orthorhombic tantalum monoarsenide [Cmcm, orthorhombic] was studied in r2SCAN+SOC, where its V/N equals 17.0 A^3/atom.

Within r2SCAN+rVV10, rhombohedral SrGe2P2 [R-3m, rhombohedral] (+1.5% [0001] uniaxial strain) is found to have a lattice constant a of 3.867 angstrom, a unit-cell parameter c of 25.53 angstrom, a volumetric mass density of 4.443 g/cm³, an average nearest-neighbor distance of 2.619 angstrom, a shortest Ge–neighbor distance in the first coordination shell of 2.513 angstrom and a maximum distance from Ge to its first-shell neighbors of 2.513 angstrom.

Within r2SCAN, TaW6Nb [P4/mmm] is found to have a formation energy of -0.08 eV per atom.

Within PBEsol, Sc4WMn5 [P4/mmm] (no spin) is found to have a V/N of 14.5 A^3/atom.

trigonal Mo3TiSe7Te [P3m1, trigonal] was studied in GFN1-xTB (tight binding) (remark: doubtful: it relaxed to a cell whose proportions differ from the given one's by over 8%), where its calculated bandgap equals 0.00 eV.

Ti3Co2NiSi3 [Cm] (+1.5% biaxial strain in the (001) plane) was studied in optPBE-vdW, where its DOS near E_F (about ±0.2 eV) equals 0.687 states/eV per atom.

trigonal Mg6SSeTe4 [P3m1, trigonal] (sheared by +2.25% between the [0001] and [11-20] axes) was studied in HSE06, where its calculated bandgap equals 2.65 eV.

Within r2SCAN, trigonal ordered Hf0.5Ti1.5Sn [P-3m1, trigonal] is found to have a lattice constant a of 4.825 angstrom, a unit-cell parameter c of 11.38 angstrom, a volumetric mass density of 8.096 g/cm³ and an average nearest-neighbor distance of 2.797 angstrom.

Within PBEsol, CsSrSb [P63/mmc] is found to have a c13 of 13.96 GPa, a c33 of 35.75 GPa, a c44 of 22.24 GPa, a ν_VRH of 0.209, a longitudinal wave velocity of the polycrystalline aggregate of 3.122 km s⁻¹ and a transverse acoustic velocity v_T in polycrystalline form of 1.894 km s⁻¹.

Within evGW@r2SCAN, Hf2N2O [I4/mmm] is found to have a calculated bandgap of 3.47 eV.

hexagonal NiCo5Pd4 [P-6m2, hexagonal] was studied in r2SCAN (remark: doubtful: it includes the strain energy of another functional's geometry), where its formation energy equals 0.07 eV per atom.

Within SevenNet-0 (machine-learned potential), tetragonal Sc2Tl2As2O [I4/mmm, tetragonal] (remark: doubtful: it includes the strain energy of another functional's geometry) is found to have a formation energy of -1.23 eV per atom.